DFT results

Q: What does transition-state theory on RPBE with r2SCAN+rVV10's prefactor give for a single Mn adatom at an A step (with a square microfacet) of Re(0001) (remark: the same calculation in r2SCAN+rVV10 missed its lab check on barriers; functionals disagree on its spin)?
A: The step-down hop rate per path at 25 °C is 8.4e+06 s⁻¹, the step-down hop rate per path at 100 °C is 9.2e+07 s⁻¹, the step-down hop rate per path at 250 °C is 1.4e+09 s⁻¹ and the step-down hop rate per path at 400 °C is 6.4e+09 s⁻¹.

Task: estimate the transition-state theory on RPBE with PBEsol's prefactor result for an isolated Ir adatom at the B-type step (triangular microfacet) on Pt(111) (remark: the same calculation in r2SCAN+rVV10 missed its lab check on barriers; functionals disagree on its spin).
Answer: step-down hop rate per path at 25 °C 1.7 s⁻¹, step-down hop rate per path at 100 °C 490 s⁻¹, step-down hop rate per path at 250 °C 300000 s⁻¹ and step-down hop rate per path at 400 °C 1.1e+07 s⁻¹

Q: What does transition-state theory on r2SCAN+rVV10 with PBEsol's prefactor give for a single Cu adatom at an A step (with a square microfacet) of Ti(0001) (remark: this method missed its lab check on barriers)?
A: The step-down hop rate per path at 25 °C is 0.50 s⁻¹, the step-down hop rate per path at 100 °C is 170 s⁻¹, the step-down hop rate per path at 250 °C is 130000 s⁻¹ and the step-down hop rate per path at 400 °C is 5.2e+06 s⁻¹.

Q: What does transition-state theory on RPBE with r2SCAN+rVV10's prefactor give for a single Cr adatom at a close-packed step of Al(100) (remark: the same calculation in r2SCAN+rVV10 missed its lab check on barriers)?
A: The step-down hop rate per path at 25 °C is 0.019 s⁻¹, the step-down hop rate per path at 100 °C is 15 s⁻¹, the step-down hop rate per path at 250 °C is 31000 s⁻¹ and the step-down hop rate per path at 400 °C is 2.1e+06 s⁻¹.

Task: estimate the transition-state theory on PBEsol with r2SCAN+rVV10's prefactor result for a single Al adatom at an A step (with a square microfacet) of Ir(111) (remark: the same calculation in r2SCAN+rVV10 missed its lab check on barriers).
Answer: step-down hop rate per path at 25 °C 1.1e+09 s⁻¹, step-down hop rate per path at 100 °C 5.9e+09 s⁻¹, step-down hop rate per path at 250 °C 4e+10 s⁻¹ and step-down hop rate per path at 400 °C 1.1e+11 s⁻¹

Q: What does transition-state theory on RPBE give for a single Nb adatom at an A step (with a square microfacet) of Co(0001) (remark: the same calculation in r2SCAN+rVV10 missed its lab check on barriers)?
A: The step-down hop rate per path at 25 °C is 0.0062 s⁻¹, the step-down hop rate per path at 100 °C is 5.2 s⁻¹, the step-down hop rate per path at 250 °C is 11000 s⁻¹ and the step-down hop rate per path at 400 °C is 770000 s⁻¹.

Task: estimate the transition-state theory on r2SCAN+rVV10 with PBEsol's prefactor result for a single In adatom at a close-packed step of Ta(110) (remark: this method missed its lab check on barriers; the program warned about an electronic state; the slab's magnetism may be an artefact).
Answer: step-down hop rate per path at 25 °C 31 s⁻¹, step-down hop rate per path at 100 °C 4400 s⁻¹, step-down hop rate per path at 250 °C 1.2e+06 s⁻¹ and step-down hop rate per path at 400 °C 2.8e+07 s⁻¹

Q: What does transition-state theory on r2SCAN+rVV10 with PBEsol's prefactor give for an isolated Ti adatom at the B-type step (triangular microfacet) on Pd(111) (remark: this method missed its lab check on barriers; the adatom is metastable, as it's lower once it enters or rearranges the surface; the slab's magnetism may be an artefact)?
A: The step-down hop rate per path at 25 °C is 1.4e-08 s⁻¹, the step-down hop rate per path at 100 °C is 0.00018 s⁻¹, the step-down hop rate per path at 250 °C is 8.3 s⁻¹ and the step-down hop rate per path at 400 °C is 3200 s⁻¹.

Q: What does transition-state theory on RPBE with r2SCAN+rVV10's prefactor give for a single In adatom at a close-packed step of Cu(100) (remark: the same calculation in r2SCAN+rVV10 missed its lab check on barriers)?
A: The step-down hop rate per path at 25 °C is 1.2e+07 s⁻¹, the step-down hop rate per path at 100 °C is 1.3e+08 s⁻¹, the step-down hop rate per path at 250 °C is 2.1e+09 s⁻¹ and the step-down hop rate per path at 400 °C is 9.5e+09 s⁻¹.

Q: What does transition-state theory on PBEsol with r2SCAN+rVV10's prefactor give for a single Cu adatom at an A step (with a square microfacet) of Os(0001) (remark: the same calculation in r2SCAN+rVV10 missed its lab check on barriers)?
A: The step-down hop rate per path at 25 °C is 3e+07 s⁻¹, the step-down hop rate per path at 100 °C is 2.9e+08 s⁻¹, the step-down hop rate per path at 250 °C is 3.8e+09 s⁻¹ and the step-down hop rate per path at 400 °C is 1.6e+10 s⁻¹.

Q: What does transition-state theory on PBEsol with r2SCAN+rVV10's prefactor give for an isolated Ir adatom at the B-type step (triangular microfacet) on Au(111) (remark: the same calculation in r2SCAN+rVV10 missed its lab check on barriers; the adatom is metastable, as it's lower once it enters or rearranges the surface; functionals disagree on its spin)?
A: The step-down hop rate per path at 25 °C is 190 s⁻¹, the step-down hop rate per path at 100 °C is 20000 s⁻¹, the step-down hop rate per path at 250 °C is 3.9e+06 s⁻¹ and the step-down hop rate per path at 400 °C is 7.3e+07 s⁻¹.

Task: estimate the transition-state theory on PBEsol result for an isolated Mg adatom at the B-type step (triangular microfacet) on Ru(0001) (remark: the same calculation in r2SCAN+rVV10 missed its lab check on barriers).
Answer: step-down hop rate per path at 25 °C 36 s⁻¹, step-down hop rate per path at 100 °C 5500 s⁻¹, step-down hop rate per path at 250 °C 1.7e+06 s⁻¹ and step-down hop rate per path at 400 °C 4.1e+07 s⁻¹

Q: What does transition-state theory on r2SCAN+rVV10 with PBEsol's prefactor give for a single Ni adatom at a close-packed step of Nb(110) (remark: this method missed its lab check on barriers; the slab's magnetism may be an artefact)?
A: The step-down hop rate per path at 25 °C is 2.6e-06 s⁻¹, the step-down hop rate per path at 100 °C is 0.010 s⁻¹, the step-down hop rate per path at 250 °C is 130 s⁻¹ and the step-down hop rate per path at 400 °C is 23000 s⁻¹.

Task: estimate the transition-state theory on PBEsol with r2SCAN+rVV10's prefactor result for a single Hf adatom at an A step (with a square microfacet) of Ag(111) (remark: the same calculation in r2SCAN+rVV10 missed its lab check on barriers; the adatom is metastable, as it's lower once it enters or rearranges the surface).
Answer: step-down hop rate per path at 25 °C 0.00072 s⁻¹, step-down hop rate per path at 100 °C 0.91 s⁻¹, step-down hop rate per path at 250 °C 3100 s⁻¹ and step-down hop rate per path at 400 °C 280000 s⁻¹

Task: estimate the transition-state theory on r2SCAN+rVV10 with PBEsol's prefactor result for a single Al adatom at an A step (with a square microfacet) of Rh(111) (remark: this method missed its lab check on barriers; the slab's magnetism may be an artefact).
Answer: step-down hop rate per path at 25 °C 61000 s⁻¹, step-down hop rate per path at 100 °C 2.2e+06 s⁻¹, step-down hop rate per path at 250 °C 1.3e+08 s⁻¹ and step-down hop rate per path at 400 °C 1.3e+09 s⁻¹